[revTPSS] tetragonal SrNbO2Se (space group P4/mmm), at 5 GPa: density of electronic states g(E) within roughly 0.2 eV on either side of the Fermi level = 0.278 states/eV per atom
[PBEsol] Ta2V2TiC5 (space group I4/mmm): density of electronic states g(E) within roughly 0.2 eV on either side of the Fermi level = 0.477 states/eV per atom
[PBE] Co2ZrSi2 (space group I4/mmm), +2.25% shear strain between [100] and [001]: density of electronic states g(E) within roughly 0.2 eV on either side of the Fermi level = 0.525 states/eV per atom, strain energy = 2.507 meV per atom, shear stress = 2.632 GPa
[PBEsol] ZrTiN (space group Pmn21): density of electronic states g(E) within roughly 0.2 eV on either side of the Fermi level = 0.515 states/eV per atom, direction-averaged ωp = 3.695 eV, mean ρ0 × λ over crystal directions = 13.86 10⁻¹⁶ Ω m²
[r2SCAN] trigonal Cu2CdGeO4 (space group P-3m1): density of electronic states g(E) within roughly 0.2 eV on either side of the Fermi level = 0.409 states/eV per atom, spin polarization near EF = -60.98 %, largest single-site spin moment (m_max) = 0.213 μ_B
[PBE] YScPb (space group I4/mmm), on the lattice of YScGe: density of electronic states g(E) within roughly 0.2 eV on either side of the Fermi level = 1.256 states/eV per atom
[LDA] monoclinic HfTiGeSi3 (space group C2): density of electronic states g(E) within roughly 0.2 eV on either side of the Fermi level = 0.339 states/eV per atom
[r2SCAN] rhombohedral ReIrCu2N6 (space group R-3), at 16 GPa: density of electronic states g(E) within roughly 0.2 eV on either side of the Fermi level = 0.530 states/eV per atom
[PBE] orthorhombic FeCoB (space group Ima2): density of electronic states g(E) within roughly 0.2 eV on either side of the Fermi level = 0.711 states/eV per atom, spin polarization near EF = -22.63 %, largest single-site spin moment (m_max) = 1.957 μ_B
[PBEsol] orthorhombic TiNbRu4IrAl3 (space group Amm2), -2.25% biaxial strain in the (100) plane, other dimensions held (remark: doubtful): density of electronic states g(E) within roughly 0.2 eV on either side of the Fermi level = 0.389 states/eV per atom
[PBEsol] orthorhombic Ge7Sn (space group Amm2) (remark: doubtful): density of electronic states g(E) within roughly 0.2 eV on either side of the Fermi level = 0.044 states/eV per atom
[PBE] TaV4CN4 (space group P3m1): density of electronic states g(E) within roughly 0.2 eV on either side of the Fermi level = 0.427 states/eV per atom
[revPBE] tetragonal AuTlTe2 (space group I-4m2): density of electronic states g(E) within roughly 0.2 eV on either side of the Fermi level = 0.498 states/eV per atom, avg. Fermi velocity vF = 6.455 10⁵ m/s
[PBE] MnP-type WP, +0.5% uniaxial strain along [100]: density of electronic states g(E) within roughly 0.2 eV on either side of the Fermi level = 0.421 states/eV per atom, strain energy = 0.274 meV per atom, tension-positive uniaxial stress = 1.140 GPa
[PBEsol] orthorhombic ZrVSi2 (space group Pmc21): density of electronic states g(E) within roughly 0.2 eV on either side of the Fermi level = 0.675 states/eV per atom
[PBE] cubic V6SiAs (space group Pm-3), -1.5% uniaxial strain along [001], other dimensions held: density of electronic states g(E) within roughly 0.2 eV on either side of the Fermi level = 1.044 states/eV per atom, strain energy = 3.042 meV per atom, tension-positive uniaxial stress = -5.147 GPa